Simulation summary

With DFT (r2SCAN), we obtain for TiReSi (space group P$\bar{6}$2m) a density of states within about 0.4 eV of the Fermi energy of 0.243 states/eV per atom.
Calculations on B$_{C}$ (site 5 of 5) in Ge$_{3}$Si$_{5}$C$_{5}$Sn$_{3}$ (space group Pm) (20% B) with DFT (r2SCAN) yield a density of states within about 0.4 eV of the Fermi energy of 0.095 states/eV per atom.
With DFT (r2SCAN), we obtain for Hf$_{Sc}$ in C15 ScAl$_{2}$ (25% Hf) a density of states within about 0.4 eV of the Fermi energy of 0.427 states/eV per atom.
With DFT-PBE, we obtain for Au substituting for Ni in YNi2B2C (space group I4/mmm) (10% Au) a density of states within about 0.4 eV of the Fermi energy of 0.427 states/eV per atom.
Calculations on Ag$_{Mo}^{0}$ (14-fold site) in Mo$_{3}$Ag (space group P2/m) (24-atom cell) with DFT-PBEsol yield a density of states within about 0.4 eV of the Fermi energy of 0.757 states/eV per atom.
Calculations on Mg$_{Sb}^{0}$ in Mg$_{6}$GaSb (space group Pmm2) (32-atom cell) with DFT (r2SCAN) yield a density of states within about 0.4 eV of the Fermi energy of 0.419 states/eV per atom.
With DFT-PBEsol, we obtain for Cs$_{i}^{0}$ in beta-pyrochlore CsOs$_{2}$O$_{6}$ (36-atom cell) (remark: doubtful: the average over energy may be far from the value at the Fermi level itself, and can even change the other way) a density of states within about 0.4 eV of the Fermi energy of 0.541 states/eV per atom.
Calculations on Cs$_{Rb}$ in Laves phase RbBi$_{2}$ (1 in 8) with revPBE+D3(BJ) (remark: doubtful) yield a density of states within about 0.4 eV of the Fermi energy of 0.428 states/eV per atom.
With DFT (r2SCAN), we obtain for TaWN$_{2}$ (space group Pmm2) a density of states within about 0.4 eV of the Fermi energy of 0.382 states/eV per atom.
Calculations on Pd2GeSi (space group Pmn21) (under -3% of biaxial strain in the (010) plane (on the ordered crystal's own axes)) with DFT-PBE yield a density of states within about 0.4 eV of the Fermi energy of 0.255 states/eV per atom.
Calculations on a substitutional vanadium impurity at the zirconium site in HfZr$_{3}$C$_{4}$ (space group Pm$\bar{3}$m) (1 in 12) with DFT (r2SCAN) yield a density of states within about 0.4 eV of the Fermi energy of 0.170 states/eV per atom.
With r²SCAN+SOC, we obtain for TaTiAl$_{8}$ (space group P2/m) a density of states within about 0.4 eV of the Fermi energy of 0.475 states/eV per atom.